Crystal & Space group & System & experimental value & Theory & Remark & Result \\
\hline
ordered Ge₀.₅Si₀.₅O₂ & P4̄2₁m, no. 113 & - & - & PBE0@PBE & - & theoretical width of the largest electronic gap close to EF 5.482 eV; theoretical gap between the highest occupied and lowest unoccupied levels 5.482 eV \\
Ge₂BiSbTe₅ & Cm, no. 8 & (010) facet, thickness t = 12.1 Å & - & PET-MAD-S 1.6 (machine-learned potential) & - & E_surf 0.09 J/m² \\
ordered Ta₀.₅Nb₀.₅B & Amm2, no. 38 & - & - & PBEsol & - & theoretical electronic band gap 0.00 eV \\
SrCuNiAs₂ & I4̄m2, no. 119 & germanium substitutional on arsenic, 1 of 10 replaced & - & PET-MAD-S 1.6 (machine-learned potential) & - & substitution energy 0.45 eV \\
LaAu₂Si₂ & I4/mmm, no. 139 & antimony substitutional on silicon, -1% (001) epitaxial strain, dopant fraction 1/10 & - & r2SCAN & - & DOS within ~0.4 eV of EF 0.225 states/eV per atom \\
ordered W₀.₂₅Mo₀.₇₅S₂ & Pm, no. 6 & - & - & SevenNet-l3i5+D3(BJ) (machine-learned potential) & - & formation enthalpy -1.01 eV/atom \\
NiAs-type AuSn & - & (101̄0) facet, thickness t = 3.8 Å & - & r2SCAN & doubtful: it includes the strain energy of another functional's geometry & E_surf 0.51 J/m² \\
Mg₂ZnO₃ & P2₁/m, no. 11 & (100) facet, thickness t = 15.3 Å & - & LDA & - & work function Φ 5.61 eV \\
GeSi2N4 & P21/m & (010) surface, 5.9 Å film & - & HSE06@PBE & - & conduction band minimum below the vacuum level 4.10 eV \\
LaIn₃ & Pm3̄m, no. 221 & (111) facet, thickness t = 5.5 Å & - & PBE & - & DOS within ~0.2 eV of EF 0.635 states/eV per atom \\
MgZnO2 & R-3m & (10-10) surface, 5.2 Å film & Mg0.5Zn0.5O (alloy): band gap 4.5 eV (film, metastable solid solution) & HSE06@PBE & - & theoretical electronic band gap 2.29 eV \\
ordered Ta₀.₅Nb₀.₅WS₄ & - & chlorine substitutional on sulfur (next to 1 Nb, 1 Ta and 1 W) in a sheet, 1 of 24 replaced & - & GFN1-xTB (tight binding) & - & DOS within ~0.4 eV of EF 0.415 states/eV per atom \\
ordered Ga₀.₂₅Al₀.₇₅As & Pm, no. 6 & germanium substitutional on aluminum (site 1 of 6), 8.33% Ge doping & - & PBE & - & a-axis length 7.049 Å; b 4.079 Å; unit-cell edge length c 13.47 Å; average distance from the impurity site to the 4 nearest atoms 2.541 Å; ΔV/V (per-atom volumes) 1.032 % \\
alpha-cristobalite silicon(IV) oxide & P4₁2₁2, no. 92 & (001) facet, thickness t = 10.6 Å & SiO2 (amorphous): ionisation energy 9.4 eV & LDA & - & E_vac − E_VBM 8.38 eV \\
Zn12SeSTe10 & P1 & - & - & Stillinger-Weber (force field) & - & S-wave velocity of the polycrystalline material 2.106 km s⁻¹; elastic-constant Debye temperature TD 234.1 K \\
GeSb₂Se₄ & R3̄m, no. 166 & neutral germanium on the antimony site, +1.5% biaxial epitaxial strain on (0001) (ordered-phase indexing), 28-atom simulation cell & - & PBEsol & - & average displacement of first-nearest-neighbor atoms away from the defect site -0.184 Å; greatest distance moved by any host atom 0.311 Å \\